First-principles data

When rhombohedral CaBiSbTiO$_{6}$ in #146 is calculated with PBEsol (remark: doubtful: the cell is unstable against strain in DFT), the elastic modulus C$_{11}$ is 103.2 GPa, the elastic modulus C$_{12}$ is 138.1 GPa, the elastic modulus C$_{13}$ is 26.20 GPa, the elastic modulus C$_{33}$ is 92.16 GPa and the elastic modulus C$_{44}$ is 17.57 GPa.